Calculations on a C atom (in C12H9Co2O6; bonded to O and Co, and to 3 Ru of the surface; one of 2 alike) of reacted dicobalt hexacarbonyl tert-butylacetylene (split into C12H9Co2O6 (on O and Ru) and H (on Ru)) on Ru(0001)-(2×2) with 0.25 ML of O in hcp sites (coverage 0.57 per nm²) with PBEsol ΔSCF on r2SCAN+rVV10 geometries (remark: not checked against measurements; other products may be lower) yield a core-level C 1s binding-energy shift (relative to C bonded to O and Co in gaseous CCTBA, a mean over 6 such atoms, after adding the adsorbate-free surface's work function) of -2.42 eV.
With TASK on r2SCAN geometries, we obtain for cubic BN (F-43m) with a 3.12% Se fraction on the N sublattice (2.7×10²¹ cm⁻³) (periodic array of neutral dopants, at the undoped r2SCAN lattice, no spin-orbit coupling) (remark: not checked against measurements) a penetration of the Fermi level into the conduction band of the impurity-free host with as many electrons in a uniform positive background of 0.790 eV.
Calculations on amorphous BN (sp²-bonded) containing one interstitial Ag atom (mean over cells' lowest sites) with HSE06 on r2SCAN geometries (remark: not checked against measurements; the glass is a bond-switching model; the guest binds to a flaw of the glass in some cells; a charge between them is left out, as it didn't stay on the guest) yield a transition level ε(+/−) measured from the VBM of 2.35 eV.
With HSE06+D3(BJ)//r2SCAN+rVV10, we obtain for a cluster of 6 Re atoms on a MoSe2 monolayer (lowest form found, unreacted with the surface) (remark: the same calculation in r2SCAN+rVV10 missed its lab check) an energy released per atom on forming the adsorbed cluster from free gas-phase atoms (positive if exothermic) of 4.29 eV.
With r2SCAN-D4//ωB97X-D3(BJ), we obtain for gas-phase electron-impact dissociative ionization of MoCl5·py to neutral MoCl4·py + Cl⁺, with 2 electrons outgoing (py: pyridine) (remark: not checked against measurements) a reaction threshold energy from thermochemistry at 0 K of 15.14 eV.
Calculations on a single additional Ir atom in RhSi (rhodium silicide) (Pnma) (having taken the site of one Rh, which it pushed off) with r²SCAN yield a QTAIM atomic charge q(Ir) of -1.51 e, a local magnetic moment on Ir of 0 μ_B, a relaxation volume of 21.0 Å^3, a d_min(Ir-Si) of 2.40 Å and a d_min(Ir-Rh) of 2.84 Å.
Calculations on the (Zr_{Al} + Be_{Al}) complex in 2H-aluminum nitride (in its lowest form at each charge) with r²SCAN (remark: not checked against measurements) yield a V_rel (q = +1, EF = VBM) of 6.8 Å^3, a defect relaxation volume in charge state +1 at EF = E_CBM of 13.5 Å^3, a gradient of formation energy against tensile biaxial strain, (001) plane, charge +1, p-type limit (EF at VBM) of -53 meV/%, a minimum ∂E_form/∂ε over orientations, uniaxial tension along [100] with lateral relaxation, charge state +1, Fermi level at Ev of -21 meV/% and a formation energy change per unit tensile strain under [100] uniaxial stress, highest value over orientations, q = +1, EF at the valence band maximum of -17 meV/%.
With HSE06 (relaxed in HSE06), we obtain for Cl on O's site in amorphous In-Zn oxide (In:Zn = 1:1) (mean over sites) (remark: a learned potential made the glass; not checked against measurements; a lower hop is often missed; one hop doesn't show how mobile it is) a lowest single-jump migration energy of Cl (charge +1) of 2.10 eV.
With r²SCAN, we obtain for the Sr_Al substitution in the Mo(110)/amorphous Al2O3/Mo(110) sandwich containing 6.2 extra O per nm² (2.4 Å from the electrode's outer plane at interface 1, at a site bonded to 5 O, 8.9×10¹³ per cm²) (remark: one site in one model; only its sign was checked against measurements) a ΔΦB,n (> 0 when the effective work function increases) of 0.33 eV.
With PBEsol on r2SCAN geometries, we obtain for K migration by the vacancy mechanism in RuAl (Pm-3m) (on Ru's site, paired with a vacancy of Ru) (remark: not checked against measurements; may not be converged with the cell's size) a solute–vacancy binding energy (positive = attractive) of 0.67 eV.
With r2SCAN+rVV10, we obtain for (0001)-oriented wurtzite-type Al0.86B0.14N between W-terminated WN(0001) electrodes at zero bias (8 cation planes thick, ordered alloy with zigzag chains of the rarer cation, NiAs-type WN strained to fit the film, single domain) (remark: not checked against measurements) a second in-plane principal strain ε2 of the electrode lattice-matched to the film (tension positive) of -5.5 % and a maximum principal strain of the electrode matched to the film (tensile positive) of -5.2 %.
Calculations on the formation of AlH3* and N(CH3)3* from AlH3(N(CH3)3)* on the NiAl(100) surface terminated by Al atoms with rev-vdW-DF2 (remark: this method puts whole depositions too far uphill) yield a ΔE of reaction with adsorbates at infinite separation of 0.12 eV.
With PBEsol on r2SCAN+rVV10 geometries, we obtain for a freestanding (001)-oriented ZrO2 thin film 6 cation layers thick, cut from the ferroelectric orthorhombic Pca2_1 phase (polar axis c, 1×2 cell, with 2 × (OH⁻ added on the positive face and H⁺ added on the negative face), doped with 1 N for O and 1 F for O per 53 Å² cell, dopants in the outermost cation layer at the polarization's positive face) (remark: not checked against measurements; includes a lasting rearrangement of the host) a solution energy of nitrogen for host + HF + NH3 → N-doped host + H2O of 0.197 eV per N.
With HSE06, we obtain for Y_{Hf} in HfZrO4 (HZO) (Pc) (polar orthorhombic phase, Hf and Zr in alternate (001) planes, charge +1, spin 1, about C1 symmetry, nucleus: O with 2 Hf at 2.14 to 2.20 Å, 1 Zr at 2.32 Å and 1 O at 2.36 Å, with the most spin) (remark: a lower, rearranged state exists; the defect's images may have set the spin's place) an isotropic hyperfine parameter a for ¹⁷O of -27.3 MHz, an anisotropic ¹⁷O hyperfine coupling constant b (A∥ = a + 2b) of -49.6 MHz, an eQV_zz/h at the ¹⁷O nucleus of -10.1 MHz, an asymmetry parameter of the electric-field-gradient (EFG) tensor of 0.03, a net unpaired spin inside the atomic Voronoi polyhedron of 0.643 electrons and a PAW-sphere s spin population of the atom of 0.011 electrons.
Calculations on vanadium (V, which isn't a vacancy) on Si's site next to a vacancy of Si in 4H-SiC (P63mc) (on the hexagonal site of Si and the quasi-cubic site of Si, net spin 0 μB at charge +1 and 1 μB at charge 0, in a metastable form at charge +1) with DD-r2SCAN + one-dimensional multiphonon theory with HSE06 coupling (remark: the same atoms are lower as another defect; the spin is unsure; may be a broken-symmetry spin state; such values missed their lab check badly, and real capture can be far faster) yield a direct NMP hole capture cross section, 300 K, charge state 0 of 5.9e-15 cm².
Calculations on P at the Cu(111)/Ta-terminated rock-salt TaN(111) coincidence interface (one solute atom per 0.72 nm², matched at 13:9 surface cells, rotated by 13.9°, TaN strained by -2.3% and -2.3%) with RPBE (remark: the same calculation in r2SCAN missed its lab check; an idealized interface, with no sites tried inside the TaN; the partner has distorted; the conductor would break within itself first) yield a solute-induced change in the work of separation per solute atom in the Rice-Wang model, solute on the Cu side after fracture (negative = embrittling) of 0.31 eV.
Calculations on Ni(dmap)2 adsorbed on Ni/Si-terminated NiSi(010) (axes b < a < c) (dmap: 1-dimethylamino-2-propoxide) with rev-vdW-DF2 (remark: some starts fell apart, so it may be short-lived) yield a longest C-N bond length in the adsorbate of 1.47 Å and a d_Ni–N of the adsorbed species of 2.28 Å.
With harmonic transition-state theory on optB88-vdW//rev-vdW-DF2, we obtain for the dissociation of adsorbed RhCl(CO)2 into adsorbed Rh(CO)2 and Cl on NH-precovered Rh(211) (7.5 NH per nm²) (1.07 nm² cell) (remark: the same calculation in rev-vdW-DF2 missed its lab check on clean surfaces' barriers; the layer rearranges into a higher form than its reference, and a lower one may exist; an adsorbed state may be short-lived; may be too fast, as any rise to the separated fragments isn't counted) a log10 of the forward rate constant in s⁻¹ at 200 °C of 12.5, a log10 of the forward rate constant in s⁻¹ at 300 °C of 12.5 and a log10 of the forward rate constant in s⁻¹ at 400 °C of 12.5.
With LC-ωPBE-D3(BJ)/SMD//B3LYP-D4, we obtain for the aqueous-phase oxidation of In(OH)2(H2O)-PH2 (a model cluster for InP) with H2O2 at the In-P bond (2 further explicit waters, etchant at 1 mol/L, multistep oxidation) (remark: this method missed its lab check; B3LYP-D4 and ωB97M-V disagree, so the saddle may be misplaced; the metal has fewer neighbors than in many solids, so may react far more easily than its film; the metal may hold too few waters; ωB97M-V's barriers on metals are below measured ones) a Gibbs free energy of activation ΔG‡ at 25 °C for the greatest climb from the reactants or any previously reached minimum of 139.9 kJ/mol and a log10 of the per-bond transition state theory rate in s⁻¹ at 25 °C in 1 M etchant of -11.7.
With r²SCAN, we obtain for an additional C atom in a-Ti42C17N41 (in one cell, at the highest saddle of the easiest endless path, with nearby atoms C 1.36, Ti 2.00, Ti 2.01, Ti 2.22 Å away, without zero-point energy) (remark: not checked against measurements; the glass itself settled at a saddle, which makes this unsure; an unconverged hop may be higher; exchange with the host's own atoms wasn't searched, and may be easier; for H in metallic glasses such barriers are mostly above the measured ones; a learned potential made the glass) an activation energy of permeation per atom, from diamond of 3.43 eV.
Calculations on a Ga atom (bonded to 5 O; 3.67 Å from the defect) at an O vacancy holding one H (charge -1; as H on metal; the missing O was bonded to 1 In and 2 Ga; nearest metals Ga at 1.7 Å, Ga at 1.9 Å, In at 2.2 Å, In at 3.2 Å and Ga at 3.5 Å) in amorphous In-Ga oxide (In:Ga = 1:2) with LAK on r2SCAN geometries (remark: such values missed their lab check; a learned potential made the glass; the structure isn't a minimum in HSE06; metals trap two of the electrons, and in HSE06 such forms are almost never as stable as charge +1) yield a C_Q(⁷¹Ga) of -24.5 MHz.
Calculations on an N vacancy (charge +1; 3.2 Å into the amorphous Si2N2O from the interface; nearest its centre are Si at 1.5 Å, Si at 1.8 Å and O at 2.4 Å) in a stack of Si2N2O on (001)-oriented Si with PBEsol on HSE06 geometries (remark: atoms' shifts narrowly missed their lab check; one small model of the interface) yield a change in initial-state Si 2p binding energy caused by the defect at one atom 2.9 Å from its centre of 0.31 eV, an initial-state ΔBE(N 1s) due to the defect (single atom, lower ΔBE of 2 site types 2.9 Å from defect center) of 0.28 eV, an initial-state N 1s core-level shift (CLS) in binding energy due to the defect for a single atom at 2.9 Å from its centre (higher in value of 2 inequivalent sites there) of 0.49 eV, an initial-state ΔBE(N 1s) due to the defect (single atom, lower ΔBE of 2 site types 3.0 Å from defect center) of 0.08 eV, an initial-state N 1s core-level shift (CLS) in binding energy due to the defect for a single atom at 3.0 Å from its centre (higher in value of 2 inequivalent sites there) of 0.52 eV and a change in initial-state N 1s binding energy caused by the defect at one atom 3.2 Å from its centre of 0.08 eV.
Calculations on a shorted FeCAP made of (001)-oriented Pca21 Hf0.5Zr0.5O2 and Mo(110) electrodes (8 cation planes thick, ordered alloy, bcc Mo strained to fit the film, abrupt single-domain model, polarization counted from cubic fluorite, with Ta in place of the metal of the electrode's first plane at its top interface, polarized away from the top interface) with r2SCAN+rVV10 (remark: not checked against measurements) yield a shift of the electron Schottky barrier at the upper interface relative to the unmodified interface of -0.28 eV.
Calculations on a Ga atom (bonded to 5 O; 3.16 Å from the defect) at an O vacancy holding one H (charge -1; as H on metal; the missing O was bonded to 1 Ga and 2 Zn; nearest metals Zn at 1.5 Å, Ga at 1.6 Å, Zn at 1.9 Å, Ga at 3.2 Å and Zn at 3.2 Å) in amorphous Ga-Zn oxide (Ga:Zn = 1:2) with r²SCAN (remark: such values missed their lab check; a learned potential made the glass; metals trap two of the electrons, and in HSE06 such forms are almost never as stable as charge +1) yield a C_Q(⁷¹Ga) of -25.1 MHz and an EFG tensor asymmetry of 0.35.